TASK on r2SCAN+rVV10 geometries predicts that a ferroelectric o-phase (Pca21) Hf0.5Zr0.5O2 (001) layer between two grounded W (110) contacts (8 cation planes thick, ordered alloy, bcc W strained to fit the film, abrupt single-domain model, polarization counted from cubic fluorite, with 1/2 O removed and 1/2 N added for each outermost cation at its top interface, polarized toward the top interface) (remark: not checked against measurements) has an electron barrier shift ΔΦ_e at the upper interface (nonstoichiometric minus stoichiometric) of -0.82 eV.
LDA on r2SCAN+rVV10 geometries predicts that WZ Al0.67Sc0.33N(0001) between (0001)-oriented ruthenium plates with no voltage across them (8 cation planes thick, ordered alloy with zigzag chains of the rarer cation, hcp Ru strained to fit the film, abrupt single-domain model, with 1/3 N removed for each outermost cation at its top interface, polarized away from the top interface) (remark: not checked against measurements) has an electron barrier shift ΔΦ_e at the upper interface (nonstoichiometric minus stoichiometric) of -0.11 eV.